(100)-oriented orthorhombic CoCr2C surface (Pnma), film thickness 7.7 Å; DFT (PBEsol); average nearest-neighbor distance 1.957 angstrom; film thickness measured between the outermost atomic centers 6.967 angstrom; smallest interatomic separation 1.857 angstrom
orthorhombic ZnTe (zinc telluride) (Pmmn), (010)-oriented surface, film thickness 13.2 Å; r2SCAN meta-GGA; average nearest-neighbor distance 2.619 angstrom; film thickness measured between the outermost atomic centers 11.21 angstrom; smallest interatomic separation 2.588 angstrom
Ag2SnTiS4 (Pmn21), (010) surface, 13.1 Å film; HSE06 hybrid DFT; average nearest-neighbor distance 2.373 angstrom; film thickness measured between the outermost atomic centers 11.10 angstrom; smallest interatomic separation 2.220 angstrom
(11-20)-oriented rhombohedral Ga4BP5 surface (R3m), film thickness 5.6 Å; HSE06 hybrid DFT; average nearest-neighbor distance 2.199 angstrom; film thickness measured between the outermost atomic centers 4.390 angstrom; smallest interatomic separation 1.812 angstrom
(010)-oriented orthorhombic Ti4MgN5 surface (Immm), film thickness 6.3 Å; r2SCAN meta-GGA; average nearest-neighbor distance 2.059 angstrom; film thickness measured between the outermost atomic centers 4.394 angstrom; smallest interatomic separation 1.978 angstrom
Mg3La4Co2 (P2/m), (110) surface, 13.2 Å film; r2SCAN meta-GGA; average nearest-neighbor distance 2.607 angstrom; film thickness measured between the outermost atomic centers 12.76 angstrom; smallest interatomic separation 2.131 angstrom
(100)-oriented tetragonal SnHgTl2Te4 surface (I-42m), film thickness 4.2 Å; HSE06 hybrid DFT; average nearest-neighbor distance 2.991 angstrom; film thickness measured between the outermost atomic centers 2.939 angstrom; smallest interatomic separation 2.771 angstrom
Rb2PdSe2 (Immm), (100) surface, 7.6 Å film; r2SCAN meta-GGA; average nearest-neighbor distance 2.785 angstrom; film thickness measured between the outermost atomic centers 6.484 angstrom; smallest interatomic separation 2.356 angstrom